Computed values

We ran HSE06 on a 2D sheet of ScSbSeTe$_2$ (remark: doubtful) and found that its electron affinity is 4.94 eV. We ran GW (G0W0@PBE) on hexagonal Al$_2$SeS (space group P$\bar{6}$m2) (-3.6% biaxial strain parallel to (0001), zero out-of-plane strain) and found that its calculated band-gap energy is 2.22 eV. We ran LDA on rhombohedral InPO$_3$ (space group R3m) (-0.75% strain applied along the [11$\bar{2}$0] axis) and found that its calculated band-gap energy is 0.80 eV. We ran PBE on rhombohedral Te$_3$MoO$_{12}$ (space group R$\bar{3}$) (biaxial ε$_∥$ = +1%, (0001) plane) and found that its atomic volume is 12.9 Å^3/atom.